{"formula": "amorphous InGaZnO4 of low density (4.75 g/cm³)", "case": "O atom (bonded to 1 In and 2 Zn; 3.30 Å from the defect) at interstitial H (charge -1; as H on metal; nearest metals In at 1.9 Å, Zn at 1.9 Å, In at 2.3 Å, Ga at 3.1 Å and In at 3.3 Å)", "xc": "HSE06 on r2SCAN geometries", "remark": "such values missed their lab check; a learned potential made the glass; usually not the lowest form at this charge; includes a lasting rearrangement of the glass", "¹⁷O QCC (C_Q) [MHz]": 4.98}